DFT results

optB88-vdW gives a neutral Sb vacancy (next to 1 Ga and 3 In) in In3GaP2Sb2 (Pm) (32-atom cell, from the pure elements) (remark: doubtful: it includes the strain energy of another functional's geometry) a formation energy of 0.46 eV.
PET-OMat-S (machine-learned potential) predicts that neutral Li at an interstitial site (Li_i) in trigonal CsLaPbF6 (P3) (27-atom cell, μi = μi(pure element)) has a formation energy of -0.25 eV.
HSE06 predicts that a neutral O interstitial in HfS2 (Fd-3m) (24-atom cell, S-rich) (remark: doubtful: it includes the strain energy of another functional's geometry) has a formation energy of -0.71 eV.
PBEsol gives a neutral Cu vacancy defect (v_Cu) (site 1 of 3) in tetragonal Mg4IrCu3 (P4/mmm) (32-atom cell, μi = μi(pure element)) a formation energy of 0.44 eV.
r²SCAN gives neutral antisite B on the S sublattice (B_S) (site 3 of 6) in triclinic Ag9BS6 (P1) (32-atom cell, μi = μi(pure element)) a formation energy of 3.09 eV.
PBEsol gives a neutral In interstitial (In_i) in monoclinic Zr2InS4 (P2/m) (28-atom cell, μi = μi(pure element)) a formation energy of -0.02 eV.
MS-PBEl predicts that a neutral Pd vacancy (site 2 of 5) in VPd14Al (P4/mmm) (32-atom cell, from the pure elements) (remark: doubtful: it includes the strain energy of another functional's geometry) has a formation energy of 1.37 eV.
vdW-DF-cx predicts that a neutral Y vacancy (next to 3 Bi and 3 P) in Y3PBi2 (P-3m1) (24-atom cell, from the pure elements) (remark: doubtful: it includes the strain energy of another functional's geometry) has a formation energy of 4.72 eV.
MS1 predicts that a neutral O interstitial in Rh3Zn (I4/mmm) (32-atom cell, Zn-rich) (remark: doubtful: it includes the strain energy of another functional's geometry) has a formation energy of 1.76 eV.
r²SCAN gives a neutral Pu vacancy defect (v_Pu) in tetragonal PuNi2Si2 (I4/mmm) (40-atom cell, μi = μi(pure element)) (remark: doubtful: it includes the strain energy of another functional's geometry) a formation energy of 4.13 eV.
PBEsol predicts that neutral antisite Si on the C sublattice (Si_C) (site 2 of 3) in trigonal Si5C3 (P3m1) (Si-rich environment, 32 atoms per supercell) has a formation energy of 1.64 eV.
PBEsol predicts that a neutral Mn vacancy defect (Va_Mn) in trigonal V3MnGa2C2 (P3m1) (32-atom cell, μi = μi(pure element)) has a formation energy of 2.18 eV.
r²SCAN predicts that a neutral Al vacancy (site 1 of 4) in In3GaAl4As8 (Pm) (32-atom cell, from the pure elements) has a formation energy of 4.28 eV.
PBEsol predicts that neutral Cu at an interstitial site (Cu_i) in rhombohedral Al5PAs2Sb2 (R3m) (40-atom cell, μi = μi(pure element)) has a formation energy of 1.28 eV.
SevenNet-l3i5 (machine-learned potential) gives a neutral Au vacancy defect (v_Au) in monoclinic RbK3Au2Sb2 (Pm) (32-atom cell, μi = μi(pure element)) a formation energy of 1.00 eV.
PBEsol gives a neutral Cl vacancy defect (v_Cl) (site 1 of 6) in triclinic FrBrCl3 (P1) (30-atom cell, μi = μi(pure element)) a formation energy of 1.23 eV.
r²SCAN gives neutral Ar at an interstitial site (Ar_i) in monoclinic CaMnGe2O7 (C2) (33-atom cell, μi = μi(pure element)) (remark: doubtful: the cell, or its vacuum, may be too small for this result) a formation energy of 4.46 eV.
PET-OMat-S (machine-learned potential) gives a neutral As vacancy defect (v_As) (next to 3 Ga and 1 In) in triclinic InGaAsSb (P1) (32-atom cell, μi = μi(pure element)) (remark: doubtful: a label or description may not fit the structure that was computed) a formation energy of 2.17 eV.
PBEsol predicts that neutral antisite Ca on the Ga sublattice (Ca_Ga) (4-fold site) in tetragonal Ca2Ir4Ga3Sn (P-4m2) (30-atom cell, μi = μi(pure element)) has a formation energy of 0.61 eV.
r2SCAN+rVV10 gives a neutral Nb-on-Fe antisite in Sr2FeNbO6 (P21/c) (40-atom cell, from the pure elements) (remark: not the ground state) a formation energy of -3.34 eV.
PET-MAD-S 1.6 (machine-learned potential) predicts that a neutral In vacancy defect (v_In) (next to 1 Au, 3 Pd and 6 Sn) in trigonal PdAu3In3Sn3 (P3m1) (30-atom cell, μi = μi(pure element)) has a formation energy of 1.41 eV.
HSE06 predicts that neutral antisite In on the Zn sublattice (In_Zn) in orthorhombic CaZnIn (Pnma) (24-atom cell, μi = μi(pure element)) (remark: doubtful: it includes the strain energy of another functional's geometry) has a formation energy of -0.14 eV.
r2SCAN+SOC predicts that a neutral N vacancy defect (v_N) (site 3 of 3) in trigonal In3AlN3As (P3m1) (32-atom cell, μi = μi(pure element)) has a formation energy of 2.42 eV.
PBEsol gives neutral H at an interstitial site (H_i) in hexagonal HfWRuC (P-6m2) (32-atom cell, μi = μi(pure element)) a formation energy of -0.63 eV.